DFT results

* clean GaN(000-1) with a 2×2 Ga-adatom reconstruction, reaction Ga(CH3)3(g) → Ga(CH3)2* + CH3* (dissociative adsorption; Ga(CH3)2 goes to the N rest atom and CH3 to the Ga adatom) at an adatom and the nearest rest atom (bare Ga and bare N), 1.05 nm² simulation cell: r2SCAN+rVV10 transition-state Bader charge of the reacting N atom -1.64 e, transition-state Bader charge of the reacting C atom -0.53 e
* pristine Cu(111), reaction SiMe3(NHSiMe3) → hmds* + H* (by N-H scission; SiMe3(NHSiMe3) = hexamethyldisilazane), 0.88 nm² periodic slab model: r2SCAN+rVV10 (remark: crowded by its periodic images) transition-state Bader charge of the reacting N atom -1.99 e, transition-state Bader charge of the reacting H atom -0.03 e
* a-Si3N4 with 4.3 NH2/nm² and 4.3 NH/nm², reaction N-H* + IMe → N* and (IMe·H)* (IMe = 1,3-dimethylimidazol-2-ylidene), 1.16 nm² periodic slab model: r2SCAN+rVV10 (remark: one patch of a glass that a learned potential made; the slab has a lower form) transition-state Bader charge of the reacting N atom -2.19 e, transition-state Bader charge of the reacting H atom 0.41 e, transition-state Bader charge of the reacting C atom 0.87 e
* pristine Mo(110), reaction Mo(NtBu)2(NMe2)2 → Mo(NtBu)(NMe2)2* + NtBu* (Mo(NtBu)2(NMe2)2 = bis(tert-butylimido)bis(dimethylamido)molybdenum) at a full inhibitor layer of (dimethylamino)trimethylsilane (bound by SiMe3(NMe2) → SiC5H14N* + ½ H2; 2.0 per nm²), less one molecule per cell,, 1.54 nm² periodic slab model: r2SCAN+rVV10 (remark: the inhibitors move aside, over an unknown barrier) transition-state Bader charge of the reacting N atom -1.32 e
* TiN(100) (clean surface), reaction [C2H6N]* + Ru(tmm)(CO)3 → [C2H6N]Ru(tmm)(CO)2* + CO (Ru(tmm)(CO)3 = tricarbonyl(trimethylenemethane)ruthenium) at a full inhibitor layer of bis(dimethylamino)dimethylsilane (bound by SiMe2(NMe2)2 → SiC4H12N* + C2H6N*; 1.1 per nm²), 1.78 nm² periodic slab model: r2SCAN+rVV10 (remark: its electronic state is in doubt) transition-state Bader charge of the reacting N atom -1.17 e, transition-state Bader charge of the reacting Ru atom 0.77 e, transition-state Bader charge of the reacting C atom 0.82 e
* amorphous Al2O3 with 7.2 OH per nm², reaction [C6H6N]* + Mo(MeCp)(CO)2(NO) → [C6H6N]Mo(MeCp)(CO)(NO)* + CO (Mo(MeCp)(CO)2(NO) = dicarbonyl(methylcyclopentadienyl)(nitrosyl)molybdenum) at a full inhibitor layer of aniline (bound by aniline + OH* → C6H6N* + H2O; 4.5 per nm²), less one molecule per cell,, 1.11 nm² cell: r2SCAN+rVV10 (remark: an unconfirmed saddle; one patch of a glass that a learned potential made; the slab has a lower form) transition-state Bader charge of the reacting N atom -1.46 e, transition-state Bader charge of the reacting Mo atom 1.61 e, transition-state Bader charge of the reacting C atom 1.01 e
* amorphous Ta2O5 with 4.7 OH/nm², reaction [C6H5N]H* + Ru(EtCp)2 → [C6H5N]Ru(EtCp)* + EtCpH (Ru(EtCp)2 = bis(ethylcyclopentadienyl)ruthenium) at a full inhibitor layer of aniline (bound by aniline + OH* → C6H6N* + H2O; 3.9 per nm²), less one molecule per cell,, 1.27 nm² periodic slab model: r2SCAN+rVV10 (remark: one patch of a glass that a learned potential made; the slab has a lower form) transition-state Bader charge of the reacting N atom -1.33 e, transition-state Bader charge of the reacting H atom 0.34 e, transition-state Bader charge of the reacting Ru atom 0.70 e, transition-state Bader charge of the reacting C atom -0.17 e
* amorphous SiO2 with 4.1 OH/nm², reaction [C6H4N3]* + Mo(CO)6 → [C6H4N3]Mo(CO)5* + CO at a full inhibitor layer of benzotriazole (bound by benzotriazole + OH* → C6H4N3* + H2O; 2.1 per nm²), 1.45 nm² periodic slab model: r2SCAN+rVV10 (remark: an unconfirmed saddle; one patch of a glass that a learned potential made; the slab has a lower form) transition-state Bader charge of the reacting N atom -0.68 e, transition-state Bader charge of the reacting Mo atom 1.46 e, transition-state Bader charge of the reacting C atom 1.12 e
* hydrogen-covered AlN(000-1), reaction H(g) + H* → H2(g) (abstraction by a radical) at a surface N atom, θ_H = 0.75 ML, cell area 1.00 nm²: r2SCAN+rVV10 transition-state Bader charge of the reacting N atom -1.86 e
* amorphous HfO2 with 6.7 OH/nm², reaction [C6H6N]* + Hf(OtBu)4 → OtBu* + [C6H6N]Hf(OtBu)3 (Hf(OtBu)4 = tetrakis(tert-butoxo)hafnium) at a full inhibitor layer of aniline (bound by aniline + OH* → C6H6N* + H2O; 4.2 per nm²), less one molecule per cell,, 1.19 nm² periodic slab model: r2SCAN+rVV10 (remark: an unconfirmed saddle; one patch of a glass that a learned potential made) transition-state Bader charge of the reacting N atom -1.32 e, transition-state Bader charge of the reacting O atom -1.24 e
* pristine Ru(0001), reaction Ru(EtCp)(NC4H4) → Ru(EtCp)* + NC4H4* (Ru(EtCp)(NC4H4) = (ethylcyclopentadienyl)(pyrrolyl)ruthenium) at a full inhibitor layer of bis(dimethylamino)dimethylsilane (bound by SiMe2(NMe2)2 → SiC6H17N2* + ½ H2; 1.9 per nm²), 1.57 nm² periodic slab model: r2SCAN+rVV10 (remark: the inhibitors move aside, over an unknown barrier) transition-state Bader charge of the reacting N atom -1.10 e